Calculated properties

CuInSe2 [P-4m2]; r²SCAN; relative energy E_rel (reference: I-42d structure) 2.42 meV/atom